Computed values

- antipolar orthorhombic (Pbca) Hf0.5Zr0.5O2 with Ce on 6.25% of the cation sites, clamped to the polar phase's (001) plane at 0% biaxial strain, in its own lowest orientation, one quasi-random Hf15Zr15Ce2O64 cell: HSE06 on r²SCAN+rVV10 geometries (remark: not checked against measurements) calculated bandgap (counting any defect levels) 4.15 eV
- calcium-doped tetragonal HfO2 (space group P42/nmc) with Ca on 3.12% of its cation sites and compensating vacancies on 1.56% of its O sites, clamped to the polar phase's (111) plane at +2% biaxial strain, in its own lowest orientation, one quasi-random Hf31CaO63 cell: LDA (remark: not checked against measurements; the tetragonal cell is distorted, and is tetragonal only on average) calculated bandgap (counting any defect levels) 4.07 eV
- monoclinic P21/c ZrO2 with 6.25% cation-site Y doping and 1.56% of O sites vacant for charge compensation, clamped to the polar phase's (001) plane at +1% biaxial strain, in its own lowest orientation, one quasi-random Zr30Y2O63 cell: r2SCAN (remark: not checked against measurements) calculated bandgap (counting any defect levels) 4.12 eV
- polar orthorhombic (Pca21) HfO2 with Y on 12.5% of the cation sites and compensating vacancies on 3.12% of the O sites, (111) film at 0% biaxial strain, one quasi-random Hf28Y4O62 cell: PBEsol (remark: not checked against measurements) calculated bandgap (counting any defect levels) 3.84 eV
- Si-doped layered hexagonal Al0.67Sc0.33N with charge-compensating cation vacancies (Si on 6.25%, vacancies on 2.08% of cation sites), layers held flat, stress-free, one quasi-random Al28Sc16Si3N48 cell: HSE06 on r²SCAN+rVV10 geometries (remark: this method missed its lab check) calculated bandgap (counting any defect levels) 2.62 eV
- GaN in the flat-layer P6_3/mmc-type hexagonal structure (planarity imposed), 8.33% of cation sites occupied by Gd, clamped to the wurtzite phase's (0001) plane at -2% biaxial strain, one quasi-random Ga44Gd4N48 cell: r2SCAN (remark: the same calculation in HSE06 missed its lab check; 4f levels left out) calculated bandgap (counting any defect levels) 2.04 eV
- Si-doped polar orthorhombic ZrO2 (Pca2₁) with Si on 6.25% of cation sites, (001) film at -1% biaxial strain, one quasi-random Zr30Si2O64 cell, uniform polarization reversal through the tetragonal structure: HSE06 on r²SCAN+rVV10 geometries calculated bandgap (at the transition state) 5.65 eV
- yttrium-doped tetragonal Hf0.5Zr0.5O2 (space group P42/nmc) with Y on 6.25% of its cation sites and compensating vacancies on 1.56% of its O sites, clamped to the polar phase's (111) plane at -1% biaxial strain, in its own lowest orientation, one quasi-random Hf15Zr15Y2O63 cell: HSE06 on r²SCAN+rVV10 geometries (remark: not checked against measurements; the tetragonal cell is distorted, and is tetragonal only on average) calculated bandgap (counting any defect levels) 5.81 eV
- wurtzite-structure AlN containing 8.33 at.% magnesium and 8.33 at.% zirconium relative to total cations, (0001) film at 0% biaxial strain, one quasi-random Al40Mg4Zr4N48 cell: HSE06 on r²SCAN+rVV10 geometries (remark: this method missed its lab check) calculated bandgap (counting any defect levels) 3.73 eV
- monolayer SnSe2 supported by a polar CuInP2Se6 monolayer, √3×√3 on 1×1 cells, rotated by 30°, the polar layer strained to fit, the polar layer's dipole away from SnSe2, which lies on its side without the Cu: HSE06 on r²SCAN+rVV10 geometries (remark: not checked against measurements) calculated bandgap 1.51 eV
- antiparallel bilayer of GaSe in AbbA BaaB stacking, sites lettered from the bottom, anions in capitals: LDA (remark: not checked against measurements) calculated bandgap 1.60 eV
- anatase TiO2 with 1 Si for Ti in 8 formula units, (001) film at -2% biaxial strain, space group P-42m: HSE06 on r²SCAN+rVV10 geometries (remark: not checked against measurements; its symmetry isn't settled) calculated bandgap 3.48 eV
- HfO2 (polar orthorhombic Pca2₁) doped with Mg on 3.12% of the cation sublattice and charge-balanced by vacancies on 1.56% of O sites, (001) film at +2% biaxial strain, one quasi-random Hf31MgO63 cell: PBEsol (remark: not checked against measurements) calculated bandgap (counting any defect levels) 3.76 eV
- HfO2 (polar orthorhombic Pca2₁) doped with Sr on 3.12% of the cation sublattice and charge-balanced by vacancies on 1.56% of O sites, stress-free, one quasi-random Hf31SrO63 cell, lowest unconstrained path found for polarization reversal in 32 formula units: HSE06 on r²SCAN+rVV10 geometries calculated bandgap (at the transition state) 5.43 eV
- gadolinium-doped tetragonal HfO2 (space group P42/nmc) with Gd on 12.5% of its cation sites and compensating vacancies on 3.12% of its O sites, clamped to the polar phase's (111) plane at +2% biaxial strain, in its own lowest orientation, one quasi-random Hf28Gd4O62 cell: HSE06 on r²SCAN+rVV10 geometries (remark: not checked against measurements; the tetragonal cell is distorted, and is tetragonal only on average; 4f levels left out) calculated bandgap (counting any defect levels) 5.88 eV
- strontium-doped tetragonal ZrO2 (space group P42/nmc) with Sr on 6.25% of its cation sites and compensating vacancies on 3.12% of its O sites, clamped to the polar phase's (111) plane at +2% biaxial strain, in its own lowest orientation, one quasi-random Zr30Sr2O62 cell: HSE06 on r²SCAN+rVV10 geometries (remark: not checked against measurements; the tetragonal cell is distorted, and is tetragonal only on average) calculated bandgap (counting any defect levels) 5.50 eV
- wurtzite-type Al0.75Sc0.25N with yttrium substituted on 2.08% of the cation sites, stress-free, one quasi-random Al35Sc12YN48 cell, uniform polarization reversal through the layered hexagonal structure: HSE06 on r²SCAN+rVV10 geometries calculated bandgap (at the transition state) 3.10 eV
- ZrO2 (polar orthorhombic, No. 29) doped with In and Nb on 12.5% and 12.5% of the cation sites respectively, stress-free, one quasi-random Zr24In4Nb4O64 cell: HSE06 on r²SCAN+rVV10 geometries (remark: not checked against measurements) calculated bandgap (counting any defect levels) 4.61 eV
- perovskite phase of BaSnO3, (001) film at +1% biaxial strain, space group P4/mmm: DD-PBE0 on r²SCAN+rVV10 geometries (remark: not checked against measurements) calculated bandgap 2.66 eV
- wurtzite-type Al0.67Sc0.33N with boron substituted on 16.7% of the cation sites, (0001) film at 0% biaxial strain, one quasi-random Al24Sc16B8N48 cell, uniform polarization reversal through the layered hexagonal structure: HSE06 on r²SCAN+rVV10 geometries calculated bandgap (at the transition state) 2.24 eV
- a 4-layer stack of MoS2 in AbA BaB AbA BaB stacking, sites lettered from the bottom, anions in capitals: rev-vdW-DF2 (remark: not checked against measurements) calculated bandgap 0.98 eV
- wurtzite-type Ga0.75Sc0.25N with boron substituted on 8.33% of the cation sites, stress-free, one quasi-random Ga32Sc12B4N48 cell, uniform polarization reversal through the layered hexagonal structure: HSE06 on r²SCAN+rVV10 geometries calculated bandgap (at the transition state) 2.74 eV
- iron-doped tetragonal HfO2 (space group P42/nmc) with Fe on 18.8% of its cation sites and compensating vacancies on 4.69% of its O sites, stress-free, one quasi-random Hf26Fe6O61 cell: HSE06 (remark: not checked against measurements; the tetragonal cell is distorted, and is tetragonal only on average) calculated bandgap (counting any defect levels) 3.49 eV
- antipolar orthorhombic (Pbca) ZrO2 doped with 6.25 cat.% Ti, clamped to the polar phase's (111) plane at +2% biaxial strain, in its own lowest orientation, one quasi-random Zr30Ti2O64 cell: r²SCAN+rVV10 (remark: not checked against measurements) calculated bandgap (counting any defect levels) 3.27 eV
- bilayer α-In2Se3 with AbBcA BaCcB stacking (tetrahedral sides facing away from each other), at -4% biaxial strain, sites lettered from the bottom, anions in capitals: HSE06 on r²SCAN+rVV10 geometries (remark: not checked against measurements; a layer's own planes slip at some shifts, so it may keep its form only by symmetry) calculated bandgap 1.38 eV
- wurtzite-structure GaN containing 25 at.% zinc and 12.5 at.% niobium relative to total cations, stress-free, one quasi-random Ga30Zn12Nb6N48 cell: HSE06 on r²SCAN+rVV10 geometries (remark: this method missed its lab check) calculated bandgap (counting any defect levels) 1.91 eV
- wurtzite-structure AlN containing 16.7 at.% zinc and 16.7 at.% hafnium relative to total cations, (0001) film at +2% biaxial strain, one quasi-random Al32Zn8Hf8N48 cell: HSE06 on r²SCAN+rVV10 geometries (remark: this method missed its lab check) calculated bandgap (counting any defect levels) 3.28 eV
- charge-compensated La/Ti co-doped polar orthorhombic HfO2 (Pca2_1) with La on 12.5% and Ti on 6.25% of cation sites and vacancies on 3.12% of O sites, stress-free, one quasi-random Hf26La4Ti2O62 cell, uniform polarization reversal with oxygen crossing the cation planes, through Pbcm: HSE06 on r²SCAN+rVV10 geometries (remark: the polar phase is strongly distorted; includes an atom's hop to another site) calculated bandgap (at the transition state) 4.12 eV
- Ce-doped polar orthorhombic ZrO2 (Pca2₁) with Ce on 12.5% of cation sites, (001) film at 0% biaxial strain, one quasi-random Zr28Ce4O64 cell: r2SCAN (remark: not checked against measurements) calculated bandgap (counting any defect levels) 2.27 eV
- perovskite SrTiO3 with 1 Ge for Ti in 8 formula units, stress-free, space group R3: PBEsol (remark: not checked against measurements; its symmetry isn't settled) calculated bandgap 2.02 eV
- rutile cell of 16 TiO2 formula units in which silicon replaces 1 of the titanium atoms, stress-free, space group Fmmm: DD-PBE0 on r²SCAN+rVV10 geometries (remark: not checked against measurements) calculated bandgap 2.97 eV
- zinc blende Al0.75Sc0.25N with B on 12.5% of the cation sites, stress-free, one quasi-random Al30Sc12B6N48 cell: HSE06 on r²SCAN+rVV10 geometries (remark: this method missed its lab check) calculated bandgap (counting any defect levels) 3.16 eV